Ru2TaAl (space group P4/mmm, #123) by DFT-r2SCAN → 400–700 nm absorption cross section per volume of a sphere in water in the small-particle limit 5.9 μm²/μm³, 700–1350 nm absorption cross section per volume of a sphere in water in the small-particle limit 3.0 μm²/μm³
K2PtAs2 (space group Cmcm) by r2SCAN+rVV10 → Vzz(As) 13.6 ×10²¹ V/m², electric field gradient asymmetry η at the arsenic nucleus 0.11, absolute value of eQV_zz/h at the arsenic nucleus 102 MHz, highest zero-field quadrupole resonance frequency of the As nuclei 51.3 MHz
Fr2TlAuCl6 (space group Fm-3m, #225), 197Au Mössbauer spectroscopy by r2SCAN+rVV10 → Au quadrupole splitting 0.00 mm/s
YScAgIn (space group F-43m) by DFT-r2SCAN → elastic stiffness C11 105 GPa, elastic stiffness C12 58.2 GPa, elastic stiffness C44 42.0 GPa
Ag3NiF6 (space group P2_1/c, #14) by r2SCAN+U → total magnetic moment per atom 0.10 μB per atom
Y4Rh9Ge5 (space group R-3m, #166) by DFT-r2SCAN → number of electrons in occupied 4p states per Ge atom 2.8, occupied Ge 4p band centre relative to EF -4.12 eV
Rb4K2SbAs (space group P-6m2, #187) by r2SCAN+rVV10 → average Bader volume of Rb 34.8 Å^3, average Bader volume of K 27.8 Å^3, average Bader volume of Sb 75.9 Å^3, average Bader volume of As 67.7 Å^3
Hf4AuGeN2 (space group P-6m2, #187) by DFT-r2SCAN → ρλ along the worst axis 46.3 ×10⁻¹⁶ Ω m²
Mn2TiGe (space group Fm-3m, #225) by DFT-r2SCAN → atomic volume 14.0 A^3/atom
Gd2OSeF2 (space group P63/m) by DFT-r2SCAN → atomic volume 16.6 A^3/atom
Sc4Mg3Co2 (space group P2/m) by DFT-r2SCAN → DOS at the Fermi level 0.74 per eV per atom
ScHf2Pd4Ge4 (space group Immm, #71) by DFT-r2SCAN → interband ε2 averaged over 800–2500 nm 23
Zr6FeSe2 (space group P-62m) by DFT-r2SCAN → average spin moment per Fe atom including induced moments 1.17 Bohr magnetons
langasite-type Ba3Ga3NbSi2O14 by DFT-r2SCAN → absolute value of eQV_zz/h at the gallium nucleus 28.2 MHz, highest zero-field quadrupole resonance frequency of the Ga nuclei 14.1 MHz, Vzz(Nb) -4.96 ×10²¹ V/m², electric field gradient asymmetry η at the niobium nucleus 0.00, absolute value of eQV_zz/h at the niobium nucleus 38.3 MHz, highest zero-field quadrupole resonance frequency of the Nb nuclei 6.39 MHz
Ca2Ir2Al (space group C2/c, #15) by DFT-r2SCAN → elastic stiffness C11 165 GPa, elastic stiffness C12 69.5 GPa, elastic stiffness C13 88.9 GPa, elastic stiffness C22 118 GPa, elastic stiffness C23 57.7 GPa, elastic stiffness C33 146 GPa
NaRa3RuO6 (space group R-3c, #167) by DFT-r2SCAN → effective mass of holes in the a–b plane 12 mₑ, effective mass of holes in the c direction 17 mₑ
Ni(IO3)2·2H2O (space group Pbca, #61) by r2SCAN+rVV10 → hole density-of-states effective mass 9.0 mₑ, effective density of states at the valence band edge at 300 K 6.8e+20 cm^-3, E(VB) − E(VB−1) in the spin channel of the valence-band maximum 0.00 eV
CaLa2Mg (space group P4/mmm, #123) by DFT-r2SCAN → 400–700 nm absorption cross section per volume of a sphere in water in the small-particle limit 27 μm²/μm³, 700–1350 nm absorption cross section per volume of a sphere in water in the small-particle limit 4.9 μm²/μm³
Ni3Rh2 (space group Immm, #71) by DFT-r2SCAN → L* (CIELAB colour) 87, CIELAB a* 0.00, color parameter b* 1, chroma C* 1
Sr2EuV2O8 (space group R-3m, #166) by DFT-r2SCAN → μ_Eu 6.70 Bohr magnetons, μ_V 0.06 Bohr magnetons
C15H11BrO3S (space group P-1, #2) by r2SCAN with spin–orbit coupling → band gap Eg including spin-orbit coupling (r2SCAN) 3.20 eV
ThPt2Si2 (space group P4/nmm, #129) by DFT-r2SCAN → interband ε2 averaged over 800–2500 nm 21
Sc2Au6In (space group C2/m, #12) by DFT-r2SCAN → ε′(633 nm) -0.43, dielectric loss factor ε″ at 633 nm wavelength 18
ScNiAl3 (space group P21/m) by DFT-r2SCAN → imaginary part of the interband dielectric function at 3 eV 17, imaginary part of the interband dielectric function at 5 eV 9.6